r2SCAN molecular dynamics gives one impact of a neutral 50 eV Ar atom on bare TiN(100) (incident at 75° from the normal, on a line that passes 1.63 Å from N at the top and 1.45 Å from Ti 0.2 Å below the top, slab at 0 K, depths below the host's highest atom, negative above it) (remark: one trajectory, not a mean) a kinetic energy of the projectile (at 0.8 fs) of 50.02 eV, a kinetic energy of the projectile (at 5 fs) of 49.98 eV, a kinetic energy of the projectile (at 9.2 fs) of 49.91 eV, a kinetic energy of the projectile (at 13.4 fs) of 49.90 eV, a kinetic energy of the projectile (at 17.6 fs) of 49.83 eV and a kinetic energy of the projectile (at 21.8 fs) of 49.78 eV.
r2SCAN molecular dynamics predicts that one impact of a neutral 35 eV Ar atom on unpassivated a-Al2O3 (perpendicular impact 0.1 Å from the topmost atom (O), trajectory 0.10 Å from O at the top and 1.49 Å from Al at −0.5 Å relative to the top, substrate T = 0 K, depth referenced to the highest host atom, negative values above it) (remark: the total energy wasn't well conserved; one trajectory, not a mean; a learned potential made the glass) has a kinetic energy of the projectile (at 43.5 fs) of 1.39 eV, a kinetic energy of the projectile (at 74.4 fs) of 0.53 eV, a kinetic energy of the projectile (at 156.5 fs) of 0.44 eV, a kinetic energy of the projectile (at 224.1 fs) of 0.83 eV, a kinetic energy of the projectile (at 256.2 fs) of 0.83 eV and a kinetic energy of the projectile (at 321.8 fs) of 0.76 eV.
r2SCAN molecular dynamics gives one impact of a neutral 25 eV Cl atom on adsorbate-free buckled-dimer Si(100)-p(2×2) surface (0° off-normal, 0 K slab, initial line of flight 1.79 Å from Si in the top layer and 0.84 Å from Si at z = 1.4 Å, depth z positive into the slab from the outermost host atom) (remark: one trajectory, not a mean) a kinetic energy of the projectile (at 32.5 fs) of 14.66 eV, a kinetic energy of the projectile (at 33.5 fs) of 13.38 eV, a kinetic energy of the projectile (at 62.6 fs) of 3.93 eV, a kinetic energy of the projectile (at 143.9 fs) of 0.23 eV, a kinetic energy of the projectile (at 282.7 fs) of 1.09 eV and a kinetic energy of the projectile (at 378.7 fs) of 0.14 eV.
r2SCAN molecular dynamics predicts that one impact of a neutral 25 eV Kr atom on non-crystalline SiO2 with Si-CH3 groups at 4.1 per nm² (incident along the normal, aimed at a point 0.1 Å from the highest Si atom, on a line that passes 1.28 Å from H 1.7 Å above the top and 1.40 Å from C 0.8 Å above the top, slab at 0 K, at the moment of the greatest force on the projectile) (remark: the total energy wasn't well conserved; one trajectory, not a mean; a learned potential made the glass) has a kinetic energy of the projectile of 7.46 eV.
r2SCAN molecular dynamics gives one impact of a neutral 50 eV Ar atom on rearranged form of amorphous Si3N4 with F and NH (incident at 55° from the normal, on a line that passes 0.90 Å from H 0.7 Å above the top and 0.89 Å from N at the top, slab at 0 K, depths below the host's highest atom, negative above it) (remark: one trajectory, not a mean; a learned potential made the glass) a kinetic energy of the projectile (at 0.8 fs) of 50.04 eV, a kinetic energy of the projectile (at 5 fs) of 50.02 eV, a kinetic energy of the projectile (at 9.2 fs) of 49.85 eV, a kinetic energy of the projectile (at 13.4 fs) of 48.61 eV, a kinetic energy of the projectile (at 17.7 fs) of 42.38 eV and a kinetic energy of the projectile (at 21.9 fs) of 30.42 eV.
r2SCAN molecular dynamics predicts that one impact of a neutral 50 eV Ar atom on hydroxylated monoclinic HfO2(-111), with 2.3 terminal OH and 2.3 bridging OH per nm², after 3.1 exchanges per nm² of OH for Cl (incident along the normal, aimed at a point 0.1 Å from the highest Hf atom, on a line that passes 1.87 Å from O at the top and 0.10 Å from Hf 1.0 Å below the top, slab at 0 K, depths below the host's highest atom, negative above it) (remark: the pseudopotentials make the closest collision's repulsion too high; the total energy wasn't well conserved; one trajectory, not a mean) has a kinetic energy of the projectile (at 24.6 fs) of 1.49 eV, a kinetic energy of the projectile (at 33.2 fs) of 20.57 eV, a kinetic energy of the projectile (at 39.6 fs) of 21.59 eV, a kinetic energy of the projectile (at 45.9 fs) of 21.77 eV and a kinetic energy of the projectile (at 52.3 fs) of 21.78 eV.
r2SCAN molecular dynamics predicts that one impact of a neutral 5 eV Cl atom on freestanding monolayer h-BN (normal incidence, on a line 0.71 Å from B and 0.73 Å from N, both at the top, slab at 0 K, depth measured down from the highest host atom, negative above it) (remark: one trajectory, not a mean) has a kinetic energy of the projectile (at 1.3 fs) of 5.26 eV, a kinetic energy of the projectile (at 13 fs) of 5.37 eV, a kinetic energy of the projectile (at 24.7 fs) of 5.02 eV, a kinetic energy of the projectile (at 40.2 fs) of 0.95 eV, a kinetic energy of the projectile (at 82.1 fs) of 0.44 eV and a kinetic energy of the projectile (at 124 fs) of 0.31 eV.